DFT results

Formula & Space group & System & Method & Remark & Result & lab value \\
\hline
Pb$_2$ZrTiO$_6$ (PZT 50/50) & P4mm, no. 99 & - & hybrid DFT (HSE06) & - & calculated band gap 3.46 eV & - \\
NaTl2Bi & Fm-3m & wavelength: 300, thickness: 10 & PBEsol, for the best-conducting or the mean polarisation & above a zero of ε1 at 0.23 eV that is too damped to count & energy of the lowest plasmon for the best-conducting or the mean polarisation 10.51 eV & - \\
ZnICl & P42/nmc & - & rev-vdW-DF2 & - & net moment 0.00 μB per atom & - \\
Os$_2$Pt & P$\bar{3}$m1, no. 164 & - & DFT (r2SCAN) & - & energy of formation 0.01 eV per atom & - \\
Nd3N2Se & P-3m1 & - & a learned potential, Reuss's bound at 300 K, on a structure that the potential relaxed and DFT didn't & - & Reuss bulk modulus at 300 K by a learned potential 116.7 GPa & - \\
Rh2CoAl & Fm-3m & - & DFT (r2SCAN) & - & volume 13.0 Å³ per atom & - \\
NaYMgSb2 & P3m1 & - & hybrid DFT (HSE06) & - & calculated least direct gap 1.83 eV & - \\
layered perovskite potassium tetrafluorozincate & - & - & hybrid DFT (HSE06) & - & calculated least direct gap 7.95 eV & - \\
Ni$_4$B$_3$ & C2/c, no. 15 & - & DFT (r2SCAN) & - & energy of formation -0.28 eV per atom & Ni4B3 (orthorhombic, Pnma): formation enthalpy -179.1 kJ/mol (298 K) \\
CaAuAsO$_4$ & Cmcm, no. 63 & - & DFT (r2SCAN) & - & volume 14.1 Å³ per atom & - \\
HfAu4 & I4/m & - & DFT (r2SCAN) & - & net moment 0.00 μB per atom & - \\
Ba$_3$PI$_3$ & Pm$\bar{3}$m, no. 221 & - & DFT (r2SCAN) & - & electronic permittivity by r2SCAN 5.10 & - \\